The Al-In pair (Al_Hf–In_Hf) in monoclinic HfO₂ (charge -1, spin 1/2, about C1 symmetry, nucleus: Hf with 7 O at 2.03 to 2.29 Å, 2.13 Å from the atom with the most spin) was studied in r2SCAN on HSE06 geometries (remark: this charge is never the stable one; the isotropic part lacks core polarization), where its isotropic component of the ¹⁷⁷Hf hyperfine tensor equals -22.0 MHz and its ¹⁷⁷Hf anisotropic hyperfine parameter b (A∥ = a + 2b) equals 0.71 MHz.